With HSE06+D3, we obtain for α-krypton(II) fluoride a cell volume per atom of 20.0 Å³ per atom.
Calculations on TaMo4Se10 [P1] (at 4.5 GPa) with rev-vdW-DF2 yield a cell volume per atom of 19.1 Å³ per atom.
Calculations on tetragonal Ca2TiS2Se2 [I4/mmm] with PET-OMat-S (machine-learned potential) yield a cell volume per atom of 23.5 Å³ per atom.
Calculations on triclinic ordered CuIn0.5Al0.5SSe [P1] with PET-OMAD-S+D3(BJ) (machine-learned potential) yield a cell volume per atom of 20.3 Å³ per atom.
With MACE-MPA-0 (machine-learned potential), we obtain for orthorhombic TiRu6Si5 [Cmmm] a cell volume per atom of 12.9 Å³ per atom.
With HSE06, we obtain for tetragonal Au4Cu3 [I4/mmm] (remark: doubtful: it relaxed to a cell whose proportions differ from the given one's by over 8%) a cell volume per atom of 15.2 Å³ per atom.
Calculations on Sb4SeS2 [R-3m] with rVV10 yield a cell volume per atom of 28.1 Å³ per atom.
With MACE-MPA-0 (machine-learned potential), we obtain for cubic Cr6GaGe [Pm-3] (+2.4% (001) biaxial strain) a cell volume per atom of 12.5 Å³ per atom.